Calculations on a (103)-oriented surface of tetragonal CdSbP (P41, #76) with r2SCAN (remark: may be polar) yield a surface energy of 0.44 J/m².
Calculations on a (100)-oriented surface of cubic CdIn5O8 (F-43m, #216) with r²SCAN+rVV10 yield a surface energy of 0.98 J/m².
With r2SCAN, we obtain for the (310) surface of In3SiS4 (I-43m) (remark: perhaps lowered by a distortion) a surface energy of 0.04 J/m².
With r²SCAN+U, we obtain for the (10-14) surface of PbBiFeTiO6 (R3) a surface energy of 0.89 J/m².
With r2SCAN, we obtain for a (0001)-oriented surface of trigonal Sc2Ge2SeS4 (P-3m1, #164) a surface energy of 0.03 J/m².
Calculations on a (103)-oriented surface of tetragonal BaGa2Al2 (I4/mmm, #139) with r2SCAN yield a surface energy of 0.76 J/m².
With r2SCAN, we obtain for a (2-11)-oriented surface of triclinic Cs2CdTiMo4O16 (P-1, #2) a surface energy of 0.33 J/m².
With r2SCAN, we obtain for a (230)-oriented surface of orthorhombic Zn4Te3S (Pmn21, #31) a surface energy of 0.30 J/m².
Calculations on a (10-14)-oriented surface of LiNbO3-type zinc metatitanate with r2SCAN yield a surface energy of 1.26 J/m².
With r²SCAN+rVV10, we obtain for the (120) surface of MgIn2SnN4 (Pmn21) a surface energy of 1.77 J/m².
Calculations on a (100)-oriented surface of tetragonal InNb2O6 (P42/mnm, #136) with r2SCAN yield a surface energy of 0.60 J/m².
With r2SCAN, we obtain for a (110)-oriented surface of tetragonal Ta2SiO6 (P42/mnm, #136) a surface energy of 1.43 J/m².
With r2SCAN, we obtain for a (01-12)-oriented surface of rhombohedral CaBiF6 (R-3, #148) a surface energy of 0.33 J/m².
With r2SCAN, we obtain for a (310)-oriented surface of cubic Sc3Ru4In (Im-3m, #229) a surface energy of 1.96 J/m².
Calculations on a (101)-oriented surface of monoclinic In5S7 (C2/m, #12) with r2SCAN yield a surface energy of 0.21 J/m².
Calculations on a (010)-oriented surface of orthorhombic CsSrAsSe4 (Pnma, #62) with r²SCAN+rVV10 yield a surface energy of 0.28 J/m².
Calculations on a (011)-oriented surface of orthorhombic CsRb8AuO (Cmcm, #63) with r2SCAN yield a surface energy of 0.09 J/m².
With r²SCAN+rVV10, we obtain for the (311) surface of Bi2SbAs (Fd-3m) a surface energy of 0.41 J/m².
Calculations on a (011)-oriented surface of orthorhombic phosphoric anhydride (Pnma, #62) with r2SCAN yield a surface energy of 0.41 J/m².
Calculations on a (210)-oriented surface of cubic Co9Al7 (Pm-3m, #221) with r2SCAN yield a surface energy of 2.60 J/m².
With r2SCAN, we obtain for a (3-1-21)-oriented surface of rhombohedral molybdic anhydride (R-3, #148) (remark: perhaps lowered by a distortion) a surface energy of 0.42 J/m².
With r2SCAN, we obtain for the (100) surface of Ta3Os (Pm-3n) a surface energy of 3.17 J/m².
Calculations on the (113) surface of Fe8NiPd3 (P4/mmm) with r2SCAN yield a surface energy of 1.93 J/m².
Calculations on a (101)-oriented surface of tetragonal Be2GeO4 (I-42m, #121) with r2SCAN yield a surface energy of 0.85 J/m².